Relaxed structures from a DFT study of the reaction O-Ni(C5H5)* + N2H4 → O-Ni(NHNH2)* + CpH (co-reactant's ligand exchange; following O-H* + NiCp2 → O-Ni(C5H5)* + CpH; the grafted Ni is bonded to one O of the surface) on α-cristobalite SiO2(101) with 4.9 single silanols per nm²

They can include metastable forms and reference structures, such as a clean host or a free molecule. Learned potentials proposed many of the starting structures, and made any amorphous part.

A slab (H18N2NiO64Si32, net moment 2 μB), relaxed in r2SCAN+rVV10 with the first 40 atoms held:
117
Lattice="12.8567 0 0 -2.0524 12.6918 0 0 0 25" pbc="T T F"
H 7.08 2.814 6
H 3.353 5.987 6
H -0.375 9.16 6
H 8.755 12.333 6
H 1.73 0.184 6.474
H 10.859 3.357 6.474
H 7.132 6.53 6.474
H 3.405 9.703 6.474
O 5.86 1.102 7.332
O 2.133 4.275 7.332
O 11.262 7.448 7.332
O 7.535 10.621 7.332
Si 6.589 2.542 7.355
Si 2.862 5.715 7.355
Si -0.866 8.888 7.355
Si 8.264 12.061 7.355
Si 2.254 0.294 7.843
O 9.266 0.518 7.774
Si 11.383 3.467 7.843
O 5.539 3.691 7.774
Si 7.656 6.64 7.843
O 1.812 6.864 7.774
Si 3.929 9.813 7.843
O 10.942 10.037 7.774
O 0 2.816 7.898
O 9.129 5.989 7.898
O 5.402 9.162 7.898
O 1.675 12.335 7.898
Si 5.232 0.017 8.345
O 2.383 1.84 8.29
Si 1.505 3.19 8.345
O 11.512 5.013 8.29
Si 10.634 6.363 8.345
O 7.785 8.186 8.29
Si 6.907 9.536 8.345
O 4.058 11.358 8.29
O 7.806 2.577 8.414
O 4.078 5.75 8.414
O 0.351 8.923 8.414
O 9.48 12.096 8.414
Si 9.103 1.717 8.862
O 10.407 2.673 8.863
Si 5.378 4.895 8.851
O 6.679 5.85 8.865
Si 1.648 8.065 8.851
O 2.954 9.016 8.865
Si 10.782 11.238 8.86
O -0.776 12.197 8.862
O 5.24 0.681 9.808
O 1.524 3.829 9.826
O 10.669 7.009 9.818
O 6.921 10.154 9.832
O 1.44 7.485 10.346
O 8.903 1.171 10.371
O 5.178 4.357 10.365
O 10.618 10.678 10.368
Si 4.565 0.451 11.248
O 0.019 2.195 11.237
O 9.148 5.384 11.214
Si 9.959 6.792 11.242
O 1.726 11.724 11.237
Si 0.825 3.599 11.256
O 5.357 8.62 11.311
Si 6.243 9.992 11.281
O 8.967 8.021 11.543
O 3.54 1.667 11.557
O -0.18 4.824 11.567
O 5.292 11.256 11.562
Si 9.332 1.393 11.922
Si 5.615 4.574 11.907
Si 1.875 7.718 11.885
Si 11.046 10.905 11.919
O 10.809 0.8 12.186
O 7.09 3.994 12.184
O 3.341 7.09 12.161
O 2.015 9.283 12.236
O -0.328 10.343 12.223
O 9.455 2.971 12.273
O 5.711 6.147 12.308
O -1.73 12.478 12.281
O 5.723 0.507 12.361
Si 12.359 1.168 12.39
O 1.97 3.614 12.402
Si 8.645 4.358 12.37
O 11.1 6.779 12.39
Si 4.874 7.521 12.374
O 7.392 9.895 12.407
Si 1.235 10.692 12.398
Si 3.304 2.757 12.73
Si -0.432 5.922 12.732
O 4.554 3.786 12.839
O 0.822 6.941 12.838
Si 8.742 9.079 12.77
O 9.988 10.108 12.843
Si 4.963 12.299 12.783
O 8.279 0.637 12.883
O -0.246 1.88 13.841
O 8.893 5.087 13.817
O 1.572 11.357 13.845
O 5.146 8.219 13.865
H 8.695 7.22 13.989
O 2.983 2.006 14.139
H 9.803 5.047 14.145
O -0.766 5.161 14.135
O 8.578 8.173 14.117
H 2.522 11.368 14.074
O 4.555 11.502 14.103
H 0.661 1.82 14.171
H -0.457 4.252 14.227
H 3.361 1.128 14.271
H 5.172 7.598 14.601
Ni 5.64 10.172 14.78
N 7.503 10.527 15.254
H 7.48 8.611 15.801
H 7.499 11.35 15.861
N 6.949 9.44 16.059
H 6.983 9.588 17.062

A slab (H18N2NiO64Si32), relaxed in r2SCAN+rVV10 with the first 40 atoms held:
117
Lattice="12.8567 0 0 -2.0524 12.6918 0 0 0 25" pbc="T T F"
H 7.08 2.814 6
H 3.353 5.987 6
H -0.375 9.16 6
H 8.755 12.333 6
H 1.73 0.184 6.474
H 10.859 3.357 6.474
H 7.132 6.53 6.474
H 3.405 9.703 6.474
O 5.86 1.102 7.332
O 2.133 4.275 7.332
O 11.262 7.448 7.332
O 7.535 10.621 7.332
Si 6.589 2.542 7.355
Si 2.862 5.715 7.355
Si -0.866 8.888 7.355
Si 8.264 12.061 7.355
Si 2.254 0.294 7.843
O 9.266 0.518 7.774
Si 11.383 3.467 7.843
O 5.539 3.691 7.774
Si 7.656 6.64 7.843
O 1.812 6.864 7.774
Si 3.929 9.813 7.843
O 10.942 10.037 7.774
O 0 2.816 7.898
O 9.129 5.989 7.898
O 5.402 9.162 7.898
O 1.675 12.335 7.898
Si 5.232 0.017 8.345
O 2.383 1.84 8.29
Si 1.505 3.19 8.345
O 11.512 5.013 8.29
Si 10.634 6.363 8.345
O 7.785 8.186 8.29
Si 6.907 9.536 8.345
O 4.058 11.358 8.29
O 7.806 2.577 8.414
O 4.078 5.75 8.414
O 0.351 8.923 8.414
O 9.48 12.096 8.414
Si 9.101 1.715 8.865
O 10.406 2.672 8.863
Si 5.379 4.894 8.852
O 6.681 5.848 8.865
Si 1.652 8.066 8.85
O 2.953 9.02 8.865
Si 10.779 11.24 8.855
O -0.776 12.194 8.863
O 5.251 0.671 9.817
O 1.516 3.824 9.828
O 10.647 6.994 9.83
O 6.948 10.198 9.805
O 8.891 1.159 10.367
O 5.174 4.355 10.362
O 1.476 7.482 10.352
O 10.593 10.675 10.361
O -0.01 2.207 11.244
O 5.424 8.571 11.179
Si 6.213 10 11.219
O 1.661 11.756 11.206
Si 4.571 0.447 11.258
Si 0.818 3.6 11.259
O 9.189 5.338 11.265
Si 9.965 6.761 11.269
O 5.203 11.21 11.486
O 3.582 1.691 11.572
O -0.167 4.843 11.574
O 8.946 7.974 11.585
Si 9.292 1.334 11.933
Si 5.617 4.59 11.902
Si 1.897 7.755 11.89
Si 11.014 10.911 11.909
O 10.788 0.771 12.179
O 7.08 3.992 12.182
O 3.375 7.192 12.232
O 1.983 9.327 12.215
O -0.37 10.332 12.217
O 9.406 2.906 12.32
O 5.734 6.167 12.266
Si 4.934 7.559 12.336
O -1.751 12.48 12.276
O 5.693 0.412 12.407
Si 12.329 1.168 12.388
O 1.963 3.607 12.403
Si 8.638 4.317 12.409
O 11.123 6.798 12.403
O 7.369 9.976 12.351
Si 1.185 10.724 12.364
Si 3.314 2.78 12.739
Si -0.404 5.941 12.74
Si 8.682 9.112 12.711
O 4.542 3.832 12.842
O 0.851 6.968 12.847
O 9.954 10.102 12.833
Si 4.938 12.17 12.798
O 8.256 0.523 12.86
O -0.276 1.873 13.841
O 5.267 8.304 13.783
O 1.501 11.398 13.817
O 8.871 5.031 13.861
H 6.214 8.376 14.013
H 2.459 11.453 14.01
O 8.27 8.376 14.113
O 4.617 11.318 14.08
H 0.626 1.803 14.18
O 2.991 2.042 14.153
H -0.414 4.277 14.241
H 9.767 4.97 14.216
O -0.702 5.194 14.156
H 3.417 1.196 14.325
H 8.618 7.49 14.269
Ni 4.127 9.654 14.771
H 2.32 8.054 15.502
H 2.03 10.207 15.696
N 3.105 8.583 15.877
N 2.93 9.957 16.116
H 3.553 8.106 16.651

A slab (H18N2NiO64Si32, net moment 2 μB), relaxed in r2SCAN+rVV10 with the first 40 atoms held:
117
Lattice="12.8567 0 0 -2.0524 12.6918 0 0 0 25" pbc="T T F"
H 7.08 2.814 6
H 3.353 5.987 6
H -0.375 9.16 6
H 8.755 12.333 6
H 1.73 0.184 6.474
H 10.859 3.357 6.474
H 7.132 6.53 6.474
H 3.405 9.703 6.474
O 5.86 1.102 7.332
O 2.133 4.275 7.332
O 11.262 7.448 7.332
O 7.535 10.621 7.332
Si 6.589 2.542 7.355
Si 2.862 5.715 7.355
Si -0.866 8.888 7.355
Si 8.264 12.061 7.355
Si 2.254 0.294 7.843
O 9.266 0.518 7.774
Si 11.383 3.467 7.843
O 5.539 3.691 7.774
Si 7.656 6.64 7.843
O 1.812 6.864 7.774
Si 3.929 9.813 7.843
O 10.942 10.037 7.774
O 0 2.816 7.898
O 9.129 5.989 7.898
O 5.402 9.162 7.898
O 1.675 12.335 7.898
Si 5.232 0.017 8.345
O 2.383 1.84 8.29
Si 1.505 3.19 8.345
O 11.512 5.013 8.29
Si 10.634 6.363 8.345
O 7.785 8.186 8.29
Si 6.907 9.536 8.345
O 4.058 11.358 8.29
O 7.806 2.577 8.414
O 4.078 5.75 8.414
O 0.351 8.923 8.414
O 9.48 12.096 8.414
Si 1.652 8.065 8.85
Si 9.108 1.72 8.854
O 10.407 2.679 8.861
Si 5.379 4.894 8.851
O 6.679 5.85 8.864
O 2.953 9.02 8.865
Si 10.774 11.238 8.854
O -0.775 12.188 8.864
O 5.245 0.62 9.842
O 1.53 3.835 9.824
O 10.664 7.02 9.817
O 6.928 10.172 9.82
O 1.482 7.463 10.345
O 10.526 10.678 10.349
O 8.934 1.166 10.357
O 5.192 4.342 10.36
O 9.154 5.4 11.217
Si 9.967 6.799 11.247
Si 4.592 0.447 11.308
O 0.075 2.184 11.252
Si 0.856 3.602 11.265
O 5.372 8.647 11.295
Si 6.223 10.039 11.256
O 1.643 11.791 11.347
O 5.275 11.302 11.516
O 3.636 1.728 11.581
O -0.16 4.82 11.584
O 8.959 8.017 11.563
Si 9.379 1.416 11.897
Si 5.651 4.596 11.892
Si 1.896 7.74 11.883
Si 11.015 10.875 11.881
O -0.381 10.232 12.058
O 10.85 0.808 12.171
O 9.511 2.996 12.229
O 7.115 3.997 12.18
O 5.764 6.183 12.216
O 3.367 7.156 12.24
O 1.996 9.311 12.199
O -1.707 12.439 12.267
O 5.731 0.442 12.448
Si 12.404 1.145 12.39
O 2.007 3.64 12.403
Si 8.672 4.361 12.37
O 11.117 6.792 12.388
Si 4.918 7.54 12.374
O 7.385 9.996 12.38
Si 1.138 10.671 12.406
Si 3.355 2.809 12.747
Si -0.412 5.935 12.732
Si 8.692 9.119 12.721
O 8.308 0.696 12.847
O 0.844 6.956 12.837
Si 5.042 12.302 12.8
O 4.583 3.863 12.86
O 9.969 10.101 12.852
O -0.193 1.833 13.849
O 8.922 5.061 13.826
O 5.232 8.155 13.895
O 1.31 11.24 13.906
O -0.739 5.198 14.15
H 6.187 8.187 14.103
O 8.279 8.34 14.102
O 4.946 11.479 14.144
H 0.716 1.775 14.175
O 3.027 2.064 14.158
H 9.83 5.012 14.155
H 8.661 7.464 14.241
H 3.479 1.232 14.341
H -0.409 4.299 14.264
H 1.679 10.582 14.551
Ni 4.322 9.876 14.708
H 2.284 8.262 14.771
N 2.589 9.15 15.165
N 3.54 8.851 16.222
H 3.742 7.863 16.323
H 3.241 9.237 17.11

A slab (H18N2NiO64Si32), relaxed in r2SCAN+rVV10 with the first 40 atoms held:
117
Lattice="12.8567 0 0 -2.0524 12.6918 0 0 0 25" pbc="T T F"
H 7.08 2.814 6
H 3.353 5.987 6
H -0.375 9.16 6
H 8.755 12.333 6
H 1.73 0.184 6.474
H 10.859 3.357 6.474
H 7.132 6.53 6.474
H 3.405 9.703 6.474
O 5.86 1.102 7.332
O 2.133 4.275 7.332
O 11.262 7.448 7.332
O 7.535 10.621 7.332
Si 6.589 2.542 7.355
Si 2.862 5.715 7.355
Si -0.866 8.888 7.355
Si 8.264 12.061 7.355
Si 2.254 0.294 7.843
O 9.266 0.518 7.774
Si 11.383 3.467 7.843
O 5.539 3.691 7.774
Si 7.656 6.64 7.843
O 1.812 6.864 7.774
Si 3.929 9.813 7.843
O 10.942 10.037 7.774
O 0 2.816 7.898
O 9.129 5.989 7.898
O 5.402 9.162 7.898
O 1.675 12.335 7.898
Si 5.232 0.017 8.345
O 2.383 1.84 8.29
Si 1.505 3.19 8.345
O 11.512 5.013 8.29
Si 10.634 6.363 8.345
O 7.785 8.186 8.29
Si 6.907 9.536 8.345
O 4.058 11.358 8.29
O 7.806 2.577 8.414
O 4.078 5.75 8.414
O 0.351 8.923 8.414
O 9.48 12.096 8.414
Si 9.109 1.721 8.849
Si 5.377 4.888 8.847
O 10.408 2.68 8.86
O 6.676 5.85 8.864
Si 1.652 8.067 8.853
O 2.954 9.021 8.866
Si 10.775 11.238 8.852
O -0.774 12.187 8.866
O 5.259 0.635 9.832
O 1.542 3.84 9.82
O 10.678 7.019 9.816
O 6.874 10.165 9.836
O 8.949 1.154 10.348
O 5.191 4.262 10.325
O 10.529 10.675 10.345
O 1.482 7.503 10.363
O 0.13 2.145 11.23
O 9.161 5.39 11.194
Si 9.985 6.78 11.246
Si 4.62 0.417 11.296
Si 0.884 3.577 11.262
Si 6.249 10.008 11.318
O 1.76 11.702 11.309
O 5.435 8.602 11.382
O 3.591 1.635 11.59
O -0.155 4.771 11.593
O 8.988 8.001 11.576
O 5.287 11.24 11.691
Si 5.677 4.506 11.848
Si 9.434 1.417 11.871
Si 1.92 7.699 11.907
Si 11.058 10.856 11.864
O -0.328 10.213 11.99
O 10.896 0.785 12.136
O 7.152 3.913 12.116
O 5.785 6.091 12.125
O 9.586 2.997 12.191
O 3.392 7.102 12.214
Si 8.693 4.33 12.333
O 2.02 9.256 12.338
O -1.657 12.414 12.27
O 5.767 0.479 12.42
Si 12.45 1.119 12.374
O 2.041 3.618 12.393
O 11.135 6.752 12.386
Si 4.957 7.442 12.401
O 7.461 9.997 12.39
Si 1.177 10.643 12.386
Si 3.365 2.75 12.74
Si -0.4 5.889 12.738
Si 8.753 9.103 12.74
O 8.364 0.728 12.839
O 4.629 3.76 12.83
O 0.864 6.896 12.838
O 10.045 10.07 12.856
Si 5.07 12.374 12.859
O -0.161 1.817 13.83
O 8.91 5.023 13.797
O 1.272 11.334 13.851
O 5.217 7.894 13.953
H 9.81 4.965 14.146
O 8.378 8.337 14.134
H 0.749 1.772 14.157
O 3.025 2.027 14.161
O -0.735 5.155 14.155
H 8.715 7.44 14.239
H 6.139 8.117 14.158
H 3.438 1.171 14.323
H -0.417 4.25 14.262
O 4.926 11.811 14.331
H 2.911 8.806 14.44
H 1.619 10.788 14.577
Ni 4.324 10.447 15.234
N 2.828 9.422 15.252
H 4.206 8.081 15.973
N 3.752 8.965 16.192
H 3.43 9.049 17.149

A slab (H18N2NiO64Si32, net moment 2 μB), relaxed in r2SCAN+rVV10 with the first 40 atoms held:
117
Lattice="12.8567 0 0 -2.0524 12.6918 0 0 0 25" pbc="T T F"
H 7.08 2.814 6
H 3.353 5.987 6
H -0.375 9.16 6
H 8.755 12.333 6
H 1.73 0.184 6.474
H 10.859 3.357 6.474
H 7.132 6.53 6.474
H 3.405 9.703 6.474
O 5.86 1.102 7.332
O 2.133 4.275 7.332
O 11.262 7.448 7.332
O 7.535 10.621 7.332
Si 6.589 2.542 7.355
Si 2.862 5.715 7.355
Si -0.866 8.888 7.355
Si 8.264 12.061 7.355
Si 2.254 0.294 7.843
O 9.266 0.518 7.774
Si 11.383 3.467 7.843
O 5.539 3.691 7.774
Si 7.656 6.64 7.843
O 1.812 6.864 7.774
Si 3.929 9.813 7.843
O 10.942 10.037 7.774
O 0 2.816 7.898
O 9.129 5.989 7.898
O 5.402 9.162 7.898
O 1.675 12.335 7.898
Si 5.232 0.017 8.345
O 2.383 1.84 8.29
Si 1.505 3.19 8.345
O 11.512 5.013 8.29
Si 10.634 6.363 8.345
O 7.785 8.186 8.29
Si 6.907 9.536 8.345
O 4.058 11.358 8.29
O 7.806 2.577 8.414
O 4.078 5.75 8.414
O 0.351 8.923 8.414
O 9.48 12.096 8.414
Si 5.378 4.89 8.849
Si 10.773 11.238 8.85
Si 9.108 1.72 8.853
O 10.408 2.678 8.861
O 6.678 5.849 8.864
Si 1.652 8.066 8.854
O 2.952 9.022 8.865
O -0.774 12.186 8.866
O 5.254 0.63 9.837
O 1.537 3.838 9.821
O 10.673 7.019 9.817
O 6.907 10.167 9.828
O 5.191 4.29 10.338
O 10.513 10.675 10.34
O 8.941 1.162 10.355
O 1.485 7.493 10.361
O 0.108 2.166 11.244
O 9.173 5.386 11.208
Si 9.983 6.786 11.249
Si 4.613 0.436 11.302
Si 0.874 3.592 11.265
O 5.411 8.615 11.335
Si 6.244 10.01 11.288
O 1.711 11.746 11.327
O 3.614 1.677 11.595
O -0.151 4.799 11.592
O 8.978 8.002 11.575
O 5.289 11.264 11.597
Si 9.411 1.41 11.887
Si 5.67 4.548 11.863
Si 1.923 7.72 11.903
Si 11.029 10.863 11.861
O -0.362 10.209 11.989
O 10.879 0.791 12.149
O 7.14 3.947 12.136
O 9.551 2.988 12.223
O 5.78 6.131 12.152
O 3.39 7.128 12.224
O 2.003 9.286 12.288
O -1.674 12.422 12.258
O 5.757 0.458 12.436
Si 12.433 1.128 12.38
O 2.03 3.633 12.397
Si 8.685 4.34 12.352
O 11.136 6.776 12.387
Si 4.951 7.49 12.404
O 7.43 9.989 12.388
Si 1.142 10.652 12.37
Si 3.364 2.785 12.746
Si -0.397 5.916 12.739
Si 8.729 9.105 12.738
O 8.345 0.696 12.849
O 4.616 3.808 12.844
O 0.865 6.929 12.847
Si 5.063 12.327 12.822
O 10.011 10.086 12.853
O -0.17 1.811 13.841
O 8.91 5.041 13.812
O 5.233 8.007 13.928
O 1.231 11.323 13.852
H 6.165 8.18 14.137
O 8.362 8.338 14.132
H 0.742 1.771 14.162
O 3.024 2.059 14.166
H 9.811 4.986 14.158
O -0.729 5.184 14.157
H 8.688 7.436 14.233
O 4.939 11.601 14.227
H 3.46 1.218 14.343
H -0.401 4.284 14.274
H 1.382 10.713 14.592
Ni 3.856 10.376 14.916
H 2.215 8.325 14.952
N 2.598 9.165 15.376
H 4.183 8.035 16.06
N 3.669 8.881 16.283
H 3.39 8.926 17.257

A slab (H18N2NiO64Si32), relaxed in r2SCAN+rVV10 with the first 40 atoms held:
117
Lattice="12.8567 0 0 -2.0524 12.6918 0 0 0 25" pbc="T T F"
H 7.08 2.814 6
H 3.353 5.987 6
H -0.375 9.16 6
H 8.755 12.333 6
H 1.73 0.184 6.474
H 10.859 3.357 6.474
H 7.132 6.53 6.474
H 3.405 9.703 6.474
O 5.86 1.102 7.332
O 2.133 4.275 7.332
O 11.262 7.448 7.332
O 7.535 10.621 7.332
Si 6.589 2.542 7.355
Si 2.862 5.715 7.355
Si -0.866 8.888 7.355
Si 8.264 12.061 7.355
Si 2.254 0.294 7.843
O 9.266 0.518 7.774
Si 11.383 3.467 7.843
O 5.539 3.691 7.774
Si 7.656 6.64 7.843
O 1.812 6.864 7.774
Si 3.929 9.813 7.843
O 10.942 10.037 7.774
O 0 2.816 7.898
O 9.129 5.989 7.898
O 5.402 9.162 7.898
O 1.675 12.335 7.898
Si 5.232 0.017 8.345
O 2.383 1.84 8.29
Si 1.505 3.19 8.345
O 11.512 5.013 8.29
Si 10.634 6.363 8.345
O 7.785 8.186 8.29
Si 6.907 9.536 8.345
O 4.058 11.358 8.29
O 7.806 2.577 8.414
O 4.078 5.75 8.414
O 0.351 8.923 8.414
O 9.48 12.096 8.414
Si 1.648 8.065 8.848
Si 10.782 11.238 8.847
Si 9.106 1.719 8.854
O 10.408 2.675 8.863
Si 5.378 4.894 8.856
O 6.681 5.847 8.863
O 2.953 9.016 8.865
O -0.777 12.198 8.864
O 5.258 0.658 9.824
O 1.516 3.819 9.831
O 10.648 7.01 9.822
O 6.934 10.165 9.828
O 1.414 7.49 10.337
O 10.615 10.64 10.34
O 8.933 1.141 10.351
O 5.182 4.346 10.364
O 1.738 11.695 11.234
Si 4.592 0.413 11.269
O 0.026 2.215 11.292
Si 0.85 3.61 11.28
O 9.203 5.366 11.266
Si 9.991 6.779 11.273
O 5.458 8.555 11.291
Si 6.268 9.96 11.281
O 3.577 1.631 11.593
O -0.139 4.838 11.614
O 8.979 7.993 11.614
O 5.281 11.194 11.59
Si 9.376 1.37 11.892
Si 5.657 4.552 11.902
Si 1.941 7.694 11.852
Si -1.754 10.887 11.862
O 3.402 7.042 12.017
O 7.129 3.935 12.125
O 10.843 0.741 12.181
O 9.515 2.94 12.241
O 2.093 9.26 12.222
O -0.294 10.273 12.156
O -1.655 12.461 12.195
O 5.769 6.112 12.311
O 5.727 0.408 12.413
Si 12.394 1.122 12.383
O 2.011 3.602 12.407
Si 8.673 4.311 12.385
O 11.161 6.814 12.386
Si 4.915 7.482 12.383
O 7.445 9.95 12.396
Si 1.264 10.638 12.372
Si 3.344 2.746 12.744
O 8.309 0.627 12.843
O 4.606 3.75 12.84
Si -0.376 5.964 12.757
O 0.902 6.948 12.844
Si 8.786 9.124 12.754
O 10.035 10.155 12.838
Si 5.015 12.258 12.802
O 1.516 11.286 13.844
O -0.236 1.681 13.901
O 8.85 4.965 13.862
O 5.087 8.081 13.879
H 4.916 9.019 14.038
H 0.688 1.729 14.186
O 2.988 2.021 14.161
H 9.754 5.06 14.189
O -0.739 5.275 14.186
O 8.695 8.472 14.242
H 2.429 11.253 14.166
O 4.763 11.477 14.177
H 8.176 7.667 14.341
H 3.445 1.199 14.365
H -0.217 4.524 14.479
H 9.79 11.366 14.978
H 10.826 0.051 15.111
Ni 6.23 11.33 15.2
N 8.969 11.792 15.392
N 7.903 11.007 15.583
H 8.23 10.042 15.651

A slab (H18N2NiO64Si32, net moment 2 μB), relaxed in r2SCAN+rVV10 with the first 40 atoms held:
117
Lattice="12.8567 0 0 -2.0524 12.6918 0 0 0 25" pbc="T T F"
H 7.08 2.814 6
H 3.353 5.987 6
H -0.375 9.16 6
H 8.755 12.333 6
H 1.73 0.184 6.474
H 10.859 3.357 6.474
H 7.132 6.53 6.474
H 3.405 9.703 6.474
O 5.86 1.102 7.332
O 2.133 4.275 7.332
O 11.262 7.448 7.332
O 7.535 10.621 7.332
Si 6.589 2.542 7.355
Si 2.862 5.715 7.355
Si -0.866 8.888 7.355
Si 8.264 12.061 7.355
Si 2.254 0.294 7.843
O 9.266 0.518 7.774
Si 11.383 3.467 7.843
O 5.539 3.691 7.774
Si 7.656 6.64 7.843
O 1.812 6.864 7.774
Si 3.929 9.813 7.843
O 10.942 10.037 7.774
O 0 2.816 7.898
O 9.129 5.989 7.898
O 5.402 9.162 7.898
O 1.675 12.335 7.898
Si 5.232 0.017 8.345
O 2.383 1.84 8.29
Si 1.505 3.19 8.345
O 11.512 5.013 8.29
Si 10.634 6.363 8.345
O 7.785 8.186 8.29
Si 6.907 9.536 8.345
O 4.058 11.358 8.29
O 7.806 2.577 8.414
O 4.078 5.75 8.414
O 0.351 8.923 8.414
O 9.48 12.096 8.414
Si 9.106 1.719 8.858
O 10.408 2.677 8.861
Si 5.378 4.894 8.852
O 6.68 5.849 8.864
Si 1.651 8.064 8.852
O 2.952 9.019 8.864
Si 10.774 11.238 8.852
O -0.775 12.188 8.865
O 5.253 0.632 9.836
O 1.526 3.83 9.827
O 10.663 7.015 9.819
O 6.942 10.181 9.814
O 1.478 7.465 10.347
O 10.522 10.671 10.343
O 8.928 1.169 10.364
O 5.188 4.348 10.363
O 9.178 5.376 11.226
Si 6.23 10.028 11.245
Si 4.597 0.458 11.299
O 0.066 2.191 11.264
Si 0.858 3.604 11.272
Si 9.971 6.787 11.252
O 5.395 8.628 11.261
O 1.638 11.809 11.321
O 5.267 11.281 11.5
O 3.646 1.74 11.577
O -0.146 4.833 11.596
O 8.954 7.997 11.571
Si 9.369 1.393 11.91
Si 5.649 4.6 11.895
Si 1.907 7.759 11.881
Si 11.012 10.87 11.872
O -0.383 10.224 12.048
O 10.847 0.797 12.173
O 7.114 3.995 12.172
O 5.768 6.184 12.227
O 3.376 7.165 12.216
O 2.002 9.336 12.163
O 9.491 2.97 12.265
O -1.708 12.434 12.255
O 5.734 0.433 12.44
Si 12.401 1.139 12.393
O 2.009 3.637 12.409
Si 8.669 4.348 12.379
O 11.124 6.797 12.391
Si 4.928 7.547 12.363
O 7.388 9.989 12.373
Si 1.135 10.689 12.375
Si -0.397 5.953 12.736
Si 8.693 9.11 12.722
Si 3.36 2.811 12.751
O 0.848 6.991 12.847
O 9.972 10.092 12.846
Si 5.028 12.266 12.793
O 8.31 0.644 12.856
O 4.584 3.867 12.865
O 8.907 5.063 13.83
O -0.193 1.809 13.858
O 5.218 8.201 13.864
O 1.311 11.281 13.866
H 6.162 8.277 14.098
O 8.293 8.345 14.111
O 4.891 11.41 14.116
H 0.719 1.758 14.176
O 3.033 2.055 14.156
H 9.807 5.007 14.177
O -0.708 5.237 14.168
H 8.624 7.445 14.228
H 3.485 1.222 14.331
H -0.365 4.345 14.298
Ni 4.074 9.867 14.571
H 1.293 10.587 14.59
H 2.903 7.724 15.126
N 2.826 8.736 15.149
H 0.837 8.456 15.25
N 1.52 9.151 15.542
H 1.465 9.223 16.556
